Simulation summary

1. wurtzite GaN, fluorine interstitial next to magnesium replacing gallium, q = 0, point group Cs: DFT (r2SCAN) F–N bond length at the defect 1.502 Å, Mg–F bond length at the defect 1.861 Å, total spin magnetic moment 0 μ_B
2. amorphous multicomponent oxide with In, Ga and Zn cations in a mole ratio of 5:1:3, hydroxyl's O at interstitial H (charge -1; with two electrons trapped on metals): DFT (r2SCAN) (remark: such values missed their lab check; a learned potential made the glass; most sites may ionize in a larger cell; some sites aren't minima in HSE06; most sites include a lasting rearrangement of the glass; most sites are probably less stable than at charge +1) absolute value of C_Q(¹⁷O), averaged over 26 sites 4.77 MHz, ¹⁷O C_Q magnitude (min of 26 sites) 1.80 MHz, maximum absolute nuclear quadrupole coupling constant C_Q of oxygen-17 among 26 sites 7.12 MHz, variability (1 SD) in the magnitude of the ¹⁷O QCC (C_Q) across 26 sites 1.20 MHz, mean absolute nuclear quadrupole coupling constant C_Q of oxygen-17 across the 10 sites bonded to 2 indium and 1 zinc neighbours 4.53 MHz, ¹⁷O quadrupole coupling constant magnitude C_Q averaged over the 4 sites where the ¹⁷O bonds to 3 In 4.58 MHz
3. magnesium-doped Hf0.75Zr0.25O2 in the polar Pca2_1 phase, Mg on 3.12% of cation sites with compensating V_O on 1.56% of O sites, σ = 0, Hf23Zr8MgO63 SQS (one configuration), homogeneous P reversal through P4_2/nmc: DFT (r2SCAN) (remark: the same calculation in r2SCAN+rVV10 missed its lab check; real films switch at far lower fields) intrinsic coercive field from the maximum slope of the switching path, forward 14.1 MV/cm, homogeneous-switching coercive field from the path's steepest slope, backward 12.3 MV/cm
4. amorphous multicomponent oxide with In, Ga and Zn cations in a mole ratio of 1:1:2, Zn atom (bonded to 4 O at 1.83 to 2.34 Å), quenched structure 7, no defects: HSE06 on r2SCAN geometries (remark: such values missed their lab check; a learned potential made the glass) ⁶⁷Zn quadrupolar coupling constant C_Q 42.9 MHz
5. slab model of the antipolar orthorhombic Pbca HfO2 (010) surface (free-standing, 6 cation layers), orientation given for a 10.0 × 5.2 × 5.0 Å bulk cell, each surface with 2 NH in place of 2 O per 50 Å²: PBEsol on r2SCAN+rVV10 geometries (remark: not checked against measurements; the bare film is only metastable) energy per O-to-NH exchange on the clean film by reaction with NH3 and loss of H2O (products minus reactants) 0.762 eV
6. amorphous indium-gallium oxide (1:5 In:Ga), Ga atom (bonded to 4 O; 2.72 Å from the defect) at interstitial H (charge +1; as a hydroxyl; nearest metals Ga at 2.3 Å, In at 2.6 Å, Ga at 2.7 Å, In at 2.9 Å and In at 2.9 Å): LAK on r2SCAN geometries (remark: such values missed their lab check; a learned potential made the glass; the sign means little, as η is near 1) C_Q(⁷¹Ga) -23.3 MHz
7. α-cristobalite SiO2(101) with a single-silanol density of 4.9 nm⁻², band of the bend of OH bonded to Si (mixed with the Si-O stretch of OH bonded to Si; motion of the slab's own bonds; 6 modes per cell) at the reacting site after the step O-SiMe3* + WF6 → O-WF5* + SiMe3F (earlier: SiMe3(NMe2) binds at O-H and loses NMe2 as HNMe2), cell area 1.6 nm²: rev-vdW-DF2 (remark: such values missed their lab check in r2SCAN+rVV10; the product may have lower forms) mean harmonic wavenumber weighted by IR intensity 863 1/cm
8. (CH3)2NNH2* → CH3N(CH2)NH2* + H* on Ru(0001) precovered with 5.9 CH3/nm², surface cell area 1.02 nm²: RPBE//rev-vdW-DF2 (remark: the reactant is unbound in this method, so this means little) ETS − EIS, with the adsorbed reactant as initial state 1.05 eV
9. interstitial H near the interface of nitrided SiO2 on Si0.75Ge0.25(110) strained to Si, Si0.75Ge0.25 side of interface 1, 9.5 Å in, coordinated by 2 Si when charged +1 and by 1 Si when charged -1: HISS (remark: one site in one model; the same calculation in HSE06 missed its lab check) effective U for charge state 0 -0.41 eV
10. diamond-cubic Ge, bismuth–vacancy pair (E center), most stable geometry for each charge state: DD-r2SCAN (remark: the spin is unsure) Ω_rel for q = -1 with EF at the valence-band maximum -4.0 Å^3, ΔV_rel (q = -1, EF = EC) -11.7 Å^3, slope of defect formation energy vs. (001) biaxial tensile strain, charge state -1, Fermi level at VBM 24 meV/%, strain derivative of the defect formation energy for uniaxial stress along [110] (tensile strain positive), charge state -1, EF at the VBM, minimum over defect orientations 5 meV/%, maximum strain derivative of the defect formation energy over orientations, uniaxial tension along [110], charge state -1, Fermi level at the VBM 18 meV/%
11. (2×1) reconstruction of clean Si(001), band of the antisymmetric Si-C stretch of C bonded to four Si (mixed with the rock of SiH3 bonded to C; one mode per cell) at the reacting site after the step SiH4(g) → SiH3* + H* (at the two atoms of one dimer (bare Si and bare C)), cell area 2.4 nm²: DFT (PBEsol) (remark: not checked against measurements; another conformer than in r2SCAN+rVV10; the product may have lower forms; rough, from few k-points) per-cell infrared absorption intensity summed over x and y in the surface plane 650 km/mol
12. anatase TiO2(101) fluorinated to 5.2 terminal and 5.2 bridging F per nm², surface Ti atom (bonded to 2 F and 4 O, and to O of the adsorbate; 1.5 Å below the adsorbate-free surface's top heavy atom) beside intact adsorbed MeOH, coverage 0.86 × 10¹⁴ cm⁻²: r2SCAN ΔSCF on r2SCAN+rVV10 geometries (remark: its lab check passed, but had no case like this; less sure for a transition metal in a compound) Ti 2p3/2 binding energy shift relative to the substrate peak 0.71 eV, initial-state contribution to the Ti 2p3/2 core-level shift relative to the substrate peak 0.42 eV, final-state relaxation term in BE(Ti 2p3/2) − BE(substrate Ti 2p3/2) 0.29 eV
13. beta-SiC, boron replacing silicon next to boron replacing carbon, 3C polytype, charge 0, C3v symmetry: RPBE at r2SCAN's lattice average B–C distance over 3 C neighbors of the defect B atom closest to C 1.640 Å, average B–Si distance over 3 Si neighbors of the defect B atom closest to Si 1.928 Å
14. hexagonal C1 W1 [P-6m2], vacancy-mediated migration of germanium, C sublattice, paired with V_C, rich limits at the elemental references or the onset of spontaneous vacancy formation, other compounds not considered: RPBE on r2SCAN geometries (remark: the same calculation in r2SCAN missed its lab check; diffusion in real samples may be far faster) W-rich activation energy for diffusion via equilibrium vacancies 5.28 eV, C-rich activation energy for diffusion via equilibrium vacancies 5.68 eV
15. gas-phase dissociative ionization e⁻ + Ti(CH2tBu)Cl3 → TiCl3 + CH2tBu⁺ (rearranged) + 2 e⁻: ωB97M-V//ωB97X-D3(BJ) (remark: not checked against measurements) 0 K thermochemical limit for the reaction 8.40 eV
16. SiF4 adsorbed on bare β-Ga2O3(010), coverage 0.73 per nm², reacted: split into SiF3 (on Ga and O) and F (on Ga), 1 Si-F bond opened: HSE06-D3//r2SCAN+rVV10 (remark: not checked against measurements; the surface is metastable, as it has a lower form; other products may be lower) reactive chemisorption energy, gas-phase reference (negative = exothermic) -2.60 eV
17. cubic Al1 Os1 [Pm-3m], free-standing 0.85 nm thick (110) film, 4-atomic-layer-thick film: PBEsol + non-self-consistent spin-orbit coupling on rescaled r2SCAN geometries g(EF), electronic density of states per atom at the Fermi level 0.799 states/(eV atom)
18. As vacancy with added H near the interface of Al2O3 on cation-terminated In0.5Ga0.5As(001), 2.0 Å beneath interface 1 in In0.5Ga0.5As, upper cation-terminated (001) In0.5Ga0.5As–Al2O3 interface: HISS (remark: one site in one model; the passivant doesn't stay bonded at the defect; includes a wider rearrangement of the stack; its depth differs with its charge; not checked against measurements) hydrogen binding energy (positive when bound, relative to the free atom) for a charge-conserving reaction at q = +2 3.37 eV
19. a-In-Si-O (In:Si = 14:1) containing an H_i defect, number of atoms: 152, sample index: 5: HSE06 (relaxed in HSE06) (remark: a learned potential made the glass; not checked against measurements; the RPA puts such levels lower in energy) (+1/-1) transition level below the conduction band minimum (most stable site for each charge state, hydride only for charge -1) -1.43 eV, EC − ε(+1/-1) with each charge state at its lowest-energy site -1.03 eV
20. reaction SiCl4* → SiCl3* + Cl* on Si-terminated CoSi2(111) precovered with 2.7 Me-amd per nm², 1.49 nm² cell, Me-amd: N,N'-dimethylacetamidinate: rev-vdW-DF2 (remark: this method missed its lab check on clean surfaces' barriers; the layer has a lower arrangement that the search missed; the barrier may be too low, as DFT didn't follow the whole path) ETS − EIS, with the adsorbed reactant as initial state 0.67 eV, ETS relative to the gas-phase reactant -0.10 eV
21. atomic P adsorbed on Al-terminated NiAl(100): r2SCAN+rVV10//rev-vdW-DF2 (remark: the same calculation in rev-vdW-DF2 missed its lab check) energy of formation from PH3(g) and H2(g) -2.14 eV
22. V_O with NH added, near the amorphous HfO2/amorphous In2O3 interface, within non-crystalline HfO2, 0.0 Å from interface no. 1: hybrid DFT (HSE06) (remark: one site in one model; one charge is only metastable; the glass itself may hold the carrier; the passivant doesn't stay bonded at the defect; the defect moves or rebonds away from this site; a nearby site is lower; a lower state of another sort isn't counted; includes a wider rearrangement of the stack; its depth differs with its charge; this method missed its lab check) E(+5/+4) − EV, with EV of amorphous In2O3 2.34 eV
23. bixbyite In2O3, vacancy on the indium sublattice next to tin replacing indium, 6-fold O-coordinated In site (mean distance 2.18 Å) and 6-fold O-coordinated In site (mean distance 2.19 Å), total magnetic moment 2 μB for q = +2 and 1 μB for q = +1: HSE06 + one-dimensional multiphonon theory (remark: the carrier changes its orbital on the way; the host also self-traps holes; from an extrapolated curve; the repulsion is overstated; such values missed their lab check badly, and real capture can be far faster) direct NMP hole capture cross section, 300 K, charge state +1 1.1e-20 cm², direct NMP hole capture cross section, 150 K, charge state +1 1.9e-22 cm², direct NMP hole capture cross section, 450 K, charge state +1 7e-20 cm², direct multiphonon rate coefficient for hole capture at T = 300 K into the defect with initial charge q = +1 5.6e-14 cm³/s, thermal activation energy of σp near 300 K, hole capture by the defect in charge state +1 0.13 eV
24. MgZn3Se4 [P-43m], Ir on Zn's site, an ordered alloy: DFT (r2SCAN) closest iridium–selenium distance, charge state -1 2.46 Å, magnitude of the Ir displacement from its lattice site for defect charge -1 0.39 Å
25. AlCl2* + CuCl* → AlCl3* + Cu* reaction on η2-phase CuAl(001) (Al/Cu-terminated, b < c < a): optB88-vdW//rev-vdW-DF2 (remark: this method puts whole depositions too far uphill) reaction energy E_rxn, non-interacting separate adsorbates 0.02 eV
26. fourth intermediate in the aqueous cleavage of the Si-N bond of Si(NH2)F2-N(SiH3)2 (a cluster model of silicon nitride) by HO2⁻ (keeping its O-O bond), 3 further explicit waters, etchant at 1 mol/L, associative path; at this point: adduct: ωB97M-V/SMD//B3LYP-D4 Wiberg bond index (WBI) for the Si-N bond to the departing group 0.60, IAO partial charge of the central Si 1.82 e, IAO atomic charge on the departing N atom -1.31 e
27. β-Si3N4, antisite silicon on the nitrogen sublattice next to magnesium replacing silicon, charge -2, spin 1/2, on the N site with 3 Si at a mean 1.74 Å, about Cs symmetry, nucleus: Si with 4 N at 1.69 to 1.74 Å, 4.14 Å from the atom with the most spin, mean of 2 alike: r2SCAN on HSE06 geometries ∫(ρ↑ − ρ↓) dV over the atom's Voronoi cell 0.010 electrons
28. aqueous-phase reaction between SiH3(NH2) and H2O2 forming SiH2(OH)(NH2) and H2O, undissociated solutes at 1 mol L⁻¹ in pure water, no explicit solvent molecules: ωB97M-V/C-PCM//B3LYP-D4 (remark: checked against only a few measurements) reaction Gibbs energy ΔrG at 25 °C -436.5 kJ/mol
29. reaction Si2Cl6* → SiCl2SiCl3* + Cl* on Ni-terminated δ-Ni2Si(100) (axes b < a < c) precovered with 1.9 CH2CHCH2 per nm², surface cell area 1.05 nm²: optB88-vdW//rev-vdW-DF2 (remark: the same calculation in rev-vdW-DF2 missed its lab check on clean surfaces' barriers; any barrier to entering the layer is left out; the saddle is mainly another motion than the bond's breaking) ETS relative to the gas-phase reactant -0.88 eV
30. an O vacancy holding one H in amorphous In-Al-Zn oxide (In:Al:Zn = 3:1:2), mean over sites: HSE06 + transition-state theory with r2SCAN prefactors (remark: a learned potential made the glass; not checked against measurements; in r2SCAN it would probably ionise first at some sites) log10(k/s⁻¹) for the lowest-barrier M–H → hydroxyl conversion at 100 °C, q = +1 0.8, log10(k/s⁻¹) for the lowest-barrier M–H → hydroxyl conversion at 250 °C, q = +1 4.2, log10(k/s⁻¹) for the lowest-barrier M–H → hydroxyl conversion at 400 °C, q = +1 6.2
31. 3C-GaP, tellurium replacing phosphorus, most stable geometry for each charge state: hybrid DFT (HSE06) (remark: not checked against measurements) diagonal component of the isotropic elastic dipole tensor, P11 = P22 = P33 (charge state +1, EF at VBM, positive for lattice expansion) 8.9 eV
32. Ge(001) with an overlayer of GeO2, Ge atom (bonded to 4 Ge at 2.45 to 2.78 Å; 4.4 Å from the defect's centre; 5.2 Å into the Ge from the interface) at interstitial H (charge -1; 7.8 Å into the Ge from the interface) in a stack: hybrid DFT (HSE06) (remark: one small model of the interface) ground-state intrinsic atomic orbital (IAO) charge on the germanium atom -0.12 e